First-principles data

crystal; symmetry; theory; result
YMgPt6; P4/mmm; DFT (r2SCAN); "ω_p 4.82 eV; Fermi velocity v_F (rms) 4.07 ×10⁵ m/s; ρλ 9.50 ×10⁻¹⁶ Ω m²; ω_p,min 4.29 eV; max. plasma freq. 5.06 eV; electrical resistivity times electron mean free path (ρ·λ) for transport along the best axis 8.80 ×10⁻¹⁶ Ω m²"
Ni6ZnAl; P-6m2; DFT (r2SCAN); "ω_p 4.17 eV; Fermi velocity v_F (rms) 3.53 ×10⁵ m/s; ρλ 12.3 ×10⁻¹⁶ Ω m²; ω_p,min 3.52 eV; max. plasma freq. 5.23 eV; electrical resistivity times electron mean free path (ρ·λ) for transport along the best axis 8.17 ×10⁻¹⁶ Ω m²"
Sr3Pt2Al9; Immm; DFT (r2SCAN); "ω_p 3.59 eV; Fermi velocity v_F (rms) 5.08 ×10⁵ m/s; ρλ 20.9 ×10⁻¹⁶ Ω m²; ω_p,min 2.53 eV; max. plasma freq. 4.46 eV; electrical resistivity times electron mean free path (ρ·λ) for transport along the best axis 14.1 ×10⁻¹⁶ Ω m²"
Y2HfPt4Ga3; P-4m2; DFT (r2SCAN); "ω_p 3.11 eV; Fermi velocity v_F (rms) 3.32 ×10⁵ m/s; ρλ 18.8 ×10⁻¹⁶ Ω m²; ω_p,min 2.04 eV; max. plasma freq. 3.52 eV; electrical resistivity times electron mean free path (ρ·λ) for transport along the best axis 14.8 ×10⁻¹⁶ Ω m²"
La7S; Cmcm; DFT (r2SCAN); "ω_p 2.06 eV; Fermi velocity v_F (rms) 2.50 ×10⁵ m/s; ρλ 31.8 ×10⁻¹⁶ Ω m²; ω_p,min 1.95 eV; max. plasma freq. 2.22 eV; electrical resistivity times electron mean free path (ρ·λ) for transport along the best axis 27.9 ×10⁻¹⁶ Ω m²"
In6Ga7; R-3m; DFT (r2SCAN); "ω_p 8.54 eV; Fermi velocity v_F (rms) 12.1 ×10⁵ m/s; ρλ 8.47 ×10⁻¹⁶ Ω m²; ω_p,min 7.98 eV; max. plasma freq. 8.81 eV; electrical resistivity times electron mean free path (ρ·λ) for transport along the best axis 8.05 ×10⁻¹⁶ Ω m²"
ScW2Mo8; C2/m; DFT (r2SCAN); "ω_p 5.33 eV; Fermi velocity v_F (rms) 5.87 ×10⁵ m/s; ρλ 10.9 ×10⁻¹⁶ Ω m²; ω_p,min 4.62 eV; max. plasma freq. 5.66 eV; electrical resistivity times electron mean free path (ρ·λ) for transport along the best axis 9.84 ×10⁻¹⁶ Ω m²"
La2MnCo2; Immm; DFT (r2SCAN); "ω_p 2.36 eV; Fermi velocity v_F (rms) 2.41 ×10⁵ m/s; ρλ 23.2 ×10⁻¹⁶ Ω m²; ω_p,min 1.93 eV; max. plasma freq. 2.74 eV; electrical resistivity times electron mean free path (ρ·λ) for transport along the best axis 17.6 ×10⁻¹⁶ Ω m²"
Y2Pd4CuGa3; P-4m2; DFT (r2SCAN); "ω_p 4.48 eV; Fermi velocity v_F (rms) 5.39 ×10⁵ m/s; ρλ 14.3 ×10⁻¹⁶ Ω m²; ω_p,min 3.70 eV; max. plasma freq. 4.82 eV; electrical resistivity times electron mean free path (ρ·λ) for transport along the best axis 11.9 ×10⁻¹⁶ Ω m²"
BaAg2In2; C2/c; DFT (r2SCAN); "ω_p 3.72 eV; Fermi velocity v_F (rms) 5.15 ×10⁵ m/s; ρλ 19.8 ×10⁻¹⁶ Ω m²; ω_p,min 3.50 eV; max. plasma freq. 3.87 eV; electrical resistivity times electron mean free path (ρ·λ) for transport along the best axis 18.5 ×10⁻¹⁶ Ω m²"
Ca2GaGeAs; P21/m; r²SCAN+rVV10; "ω_p 0.35 eV; Fermi velocity v_F (rms) 2.50 ×10⁵ m/s; ω_p,min 0.18 eV; max. plasma freq. 0.52 eV; electrical resistivity times electron mean free path (ρ·λ) for transport along the best axis 601 ×10⁻¹⁶ Ω m²"
NbVNiIr; Pmmm; DFT (r2SCAN); "ω_p 5.00 eV; Fermi velocity v_F (rms) 4.45 ×10⁵ m/s; ρλ 9.39 ×10⁻¹⁶ Ω m²; ω_p,min 4.30 eV; max. plasma freq. 5.72 eV; electrical resistivity times electron mean free path (ρ·λ) for transport along the best axis 7.79 ×10⁻¹⁶ Ω m²"
Sc8OS3; R-3m; DFT (r2SCAN); "ω_p 1.91 eV; Fermi velocity v_F (rms) 2.04 ×10⁵ m/s; ρλ 30.4 ×10⁻¹⁶ Ω m²; degree of spin polarization of the current -8 %"
Tb3Al2; P42/mnm; DFT (r2SCAN); "ω_p 1.16 eV; Fermi velocity v_F (rms) 1.43 ×10⁵ m/s; ρλ 57.2 ×10⁻¹⁶ Ω m²; ω_p,min 1.09 eV; max. plasma freq. 1.30 eV; electrical resistivity times electron mean free path (ρ·λ) for transport along the best axis 49.8 ×10⁻¹⁶ Ω m²"
CaCuZn; Pnma; DFT (r2SCAN); "ω_p 4.89 eV; Fermi velocity v_F (rms) 5.88 ×10⁵ m/s; ρλ 13.0 ×10⁻¹⁶ Ω m²; ω_p,min 4.17 eV; max. plasma freq. 5.97 eV; electrical resistivity times electron mean free path (ρ·λ) for transport along the best axis 9.01 ×10⁻¹⁶ Ω m²"
TaNiIrPt; I-4m2; DFT (r2SCAN); "ω_p 4.69 eV; Fermi velocity v_F (rms) 4.31 ×10⁵ m/s; ρλ 11.3 ×10⁻¹⁶ Ω m²; ω_p,min 4.24 eV; max. plasma freq. 5.47 eV; electrical resistivity times electron mean free path (ρ·λ) for transport along the best axis 8.09 ×10⁻¹⁶ Ω m²"